Computed values

oxygen interstitial defect in amorphous In-Ga-Zn oxide of metal composition In:Ga:Zn = 3:1:2, at a site where it rests at charge 0 as a peroxide ion, with O bonded to Zn at 2.02 Å, and O bonded to Zn at 1.93 Å, Ga at 1.98 Å, In at 2.39 Å / DD-PBE0 (remark: a learned potential made the glass; not checked against measurements, and a related check on crystals missed; a single hole may be bound too weakly; one site in one model) / effective electron–electron correlation energy U: -0.44 eV